First-principles data

- Mo<sub>3</sub>Ca<sub>2</sub>O<sub>8</sub> (space group P6<sub>3</sub>mc): r2SCAN mass per unit volume 5.04 g/cm³, signed distance to the hull of all other phases (positive above) 35 meV per atom, energy of cohesion 5.88 eV per atom
- NbAg<sub>3</sub>S<sub>4</sub> (space group P-43n): r2SCAN+rVV10 formation enthalpy -0.46 eV per atom
- W7Sb8S14 (space group P3): r2SCAN+D4 mass per unit volume 6.25 g/cm³, signed distance to the hull of all other phases (positive above) 40 meV per atom
- (001)-oriented VZrGe surface (space group P4/nmm): r2SCAN E<sub>vac</sub> − E<sub>F</sub> 2.77 eV
- TiAl<sub>2</sub>La<sub>2</sub>BaO<sub>9</sub> (space group P3c1): r2SCAN bulk modulus 190 GPa
- Mo<sub>3</sub>CaLi<sub>4</sub>O<sub>12</sub> (space group I-42d): r2SCAN mass per unit volume 3.86 g/cm³, signed distance to the hull of all other phases (positive above) 68 meV per atom, energy of cohesion 5.35 eV per atom
- (010)-oriented SnPtTb<sub>2</sub> surface (space group P2<sub>1</sub>/m): RPA, on RPBE's structures H adsorption energy (RPA) -0.44 eV, CO adsorption energy (RPA) -1.29 eV, ΔE_H* − ΔE_CO* at the RPA level 0.85 eV
- NiZnNa<sub>2</sub>O<sub>4</sub> (space group C2/c): r2SCAN average volume per atom 10.0 Å³/atom